First-principles data

[r²SCAN] Si(100)-(2×1) surface with all dimers doubly occupied by Cl (one per dimer atom), one impact of a neutral 5 eV F atom, normal incidence, impact parameter 1.91 Å to Si (1.2 Å below the top) and 0.14 Å to another Si (2.5 Å below the top), slab at 0 K (remark: not checked against measurements; one trajectory, not a mean): lasting energy change (of the relaxed slab holding the F and whatever left it, at rest, over the untouched slab and the free projectile) = -2.32 eV
[r²SCAN+rVV10] amorphous InGaZnO4 with 6.9 OH per nm², Cl atom (in a molecule with no bond to the surface; bonded to 3 F) of intact adsorbed ClF3, coverage 0.86 per nm² (remark: one small patch, and a learned potential made the glass; the surface is metastable, as it has a lower form; at best metastable, as a reacted form is lower): shortest bond length Cl-F = 1.69 Å, longest bond length Cl-F = 1.88 Å, height above the adsorbate-free surface's top heavy atom = 0.3 Å
[DD-PBE0 on HSE06 geometries] sapphire (aluminum(III) oxide), Ge–Ge defect pair (Ge_Al–Ge_Al), charge -1, spin 1/2, about C1 symmetry, nucleus: Ge with 6 O at 2.05 to 2.31 Å, part of the defect, 3.43 Å from the atom with the most spin (remark: this charge is never the stable one; the isotropic part lacks core polarization): isotropic ⁷³Ge hyperfine coupling a = -4.07 MHz, axial ⁷³Ge hyperfine coupling b (A∥ = a + 2b) = -0.06 MHz
[r²SCAN+rVV10] bare Ir(111), C atom (in C11H10Co2O5; bonded to H, C and 2 Co) of the adsorbed product of the step CCTBA → CO* + C11H10Co2O5* (CCTBA dissociates at its Co-C bond), coverage 0.98 per nm² (remark: the product may have lower forms): bond length C-H = 1.08 Å, bond length C-C = 1.33 Å, shortest bond length C-Co = 1.90 Å, longest bond length C-Co = 1.98 Å, height above the adsorbate-free surface's top heavy atom = 4.2 Å
[HSE06 on r²SCAN geometries] amorphous indium gallium zinc oxide with an atomic ratio of In:Ga:Zn = 1:1:2, O atom (bonded to 1 In, 1 Ga and 1 Zn; 3.52 Å from the defect) at an O vacancy (charge +2; the missing O was bonded to 4 Zn; nearest metals Zn at 2.2 Å, Zn at 2.5 Å, Zn at 2.6 Å, Ga at 3.3 Å and Ga at 3.6 Å) (remark: such values missed their lab check; a learned potential made the glass): quadrupole coupling C_Q of ¹⁷O = 4.38 MHz
[r²SCAN+rVV10 with HSE06 band edges] wurtzite cadmium(II) selenide in P6_3mc, no. 186, Au in an interstitial position (Au_i), dopant-favourable growth limit, μ_Au − μ_Au(elemental) = 0 eV (remark: a lower state may be missing; not checked against measurements): formation energy with Fermi level at valence band top (charge +1) = 0.23 eV, formation energy with Fermi level in mid gap = 1.02 eV
[r²SCAN] amorphous ternary oxide containing indium and gallium in a mole ratio of 2 to 1, In atom (bonded to 6 O at 2.00 to 2.56 Å), sample 8, generated by quenching, no defect introduced (remark: such values missed their lab check, which had only other elements; a learned potential made the glass): quadrupole coupling C_Q of ¹¹⁵In = -281 MHz, field-gradient asymmetry η = 0.16
[r²SCAN on HSE06 geometries] ZnO (zinc monoxide), Li–Li defect pair (Li_Zn–Li_Zn), charge -1, spin 1/2, about C1 symmetry, nucleus: O with 2 Zn at 1.98 to 1.99 Å and 1 Li at 2.04 Å, with the most spin (remark: in a test radical the isotropic part was over 25% off the all-electron value): isotropic ¹⁷O hyperfine coupling a = -72.7 MHz, axial ¹⁷O hyperfine coupling b (A∥ = a + 2b) = -91.4 MHz
[r²SCAN ΔSCF on r²SCAN+rVV10 geometries] F-terminated amorphous SiO2 (4.1 F nm⁻²), O atom (bonded to P, and to Si of the surface) of intact adsorbed BuPO3H2, θ = 0.69 nm⁻² (remark: its lab check passed, but had no case like this; one small patch, and a learned potential made the glass; the surface is metastable, as it has a lower form): core-level O 1s binding energy (from the vacuum level of the adsorbate-free surface, calibrated to one measured line) = 539.37 eV, core-level O 1s binding-energy shift (relative to the substrate's own line) = 0.57 eV, initial-state part of the O 1s shift (relative to the substrate's own line) = 0.69 eV, final-state (screening) part of the O 1s shift (relative to the substrate's own line) = -0.12 eV
[r²SCAN] amorphous ternary oxide containing indium and zinc in a mole ratio of 1 to 3, O atom (bonded to 1 In and 3 Zn; 2.75 Å from the defect) at interstitial H (charge +1; as a hydroxyl; nearest metals Zn at 2.4 Å, In at 2.5 Å, Zn at 2.5 Å, In at 2.6 Å and Zn at 3.0 Å) (remark: not checked against measurements; a learned potential made the glass; without the cell's charged background, about 0.2 eV higher per unit of positive charge; with the core hole its sign may differ): initial-state O 1s binding-energy shift (relative to its element's mean in the defect-free film) = 0.29 eV, initial-state O 1s binding-energy shift (relative to the same atom without the defect) = 0.05 eV
[ωB97M-V//ωB97X-D3(BJ)] gas-phase protolysis Ir(MeCp)(chd) + HBr → Ir(chd)Br + MeCpH, MeCpH: 1-methylcyclopentadiene, chd: 1,3-cyclohexadiene (remark: this method missed its lab check on transition metals' reaction enthalpies): reaction enthalpy at 298 K = 94.2 kJ/mol, Gibbs energy of reaction at 100 °C and 1 bar = 75.3 kJ/mol, Gibbs energy of reaction at 200 °C and 1 bar = 70.5 kJ/mol, Gibbs energy of reaction at 300 °C and 1 bar = 66.0 kJ/mol, Gibbs energy of reaction at 400 °C and 1 bar = 61.6 kJ/mol
[RPBE] a Ga dangling bond (backed by three N) near the interface of SiO2 on the polar faces of Al0.25Ga0.75N, 0.6 Å into the Al0.25Ga0.75N from interface 1, the metal face, (0001), of Al0.25Ga0.75N against SiO2, total charge 0, reaction: among the atoms of Ga-H + H′2, a step that breaks Ga-H and H-H and forms Ga-O and H-H (remark: one path at one site in one model; a more direct path may be much lower; the H2 is bound to the site; the products have a lower arrangement; not checked against measurements): reverse barrier = 0.09 eV